Calculated properties

Calculations on InHg2AgSe3S (Cm) with HSE06 (remark: doubtful: it includes the strain energy of another functional's geometry) yield a mixing energy relative to AgHg2InS4 and AgHg2InSe4 in the I-42m structure of 2.420 meV atom⁻¹.
Calculations on neutral interstitial Ge in SnGeSeTe (P3m1) (48-atom cell, from the pure elements) with TPSS (remark: doubtful: it includes the strain energy of another functional's geometry) yield a formation energy E_f of 2.33 eV.
Calculations on TiCu2Te3 (P21/m) with HSE06+D3(BJ) (remark: doubtful: it includes the strain energy of another functional's geometry) yield a heat of formation of -0.44 eV atom⁻¹.
With LDA, we obtain for a neutral In antisite on the Ag site in In2Ag (Fm-3m) (24-atom cell) (remark: doubtful) a DOS within ~0.4 eV of EF of 0.388 states/eV per atom.
Calculations on a (110)-oriented GaAu3Mg4 surface (P4/mmm) (11.6 Å film) with r2SCAN yield a mean nearest-neighbor separation of 2.798 Å, a slab thickness between the outermost nuclei of 9.593 Å and a shortest interatomic distance of 2.733 Å.
Calculations on a (100)-oriented In2GeSTe2 surface (I4mm) (8.4 Å film) with MS0 (remark: doubtful: the gap is so narrow that the bands may be crossed or inverted) yield a calculated VBM–CBM gap of 0.13 eV.
Calculations on a Nb dopant on a vanadium site in VTi3C2N2 (P4/mmm) (1 in 4) with r2SCAN yield a cell length a of 4.249 Å, a length of lattice vector c of 4.275 Å, an average distance from the dopant site to its 6 nearest neighbors of 2.170 Å and a lattice volume change on a per-atom basis of 1.621 %.
With SevenNet-l3i5+D3(BJ) (machine-learned potential), we obtain for In5Al2NP6 (Cm) a G_Hill of 32.53 GPa, a Young's modulus (Voigt–Reuss–Hill average) of 84.47 GPa, a Poisson's ratio (Voigt–Reuss–Hill average) of 0.298 and an estimated Vickers hardness (empirical correlation) of 4.913 GPa.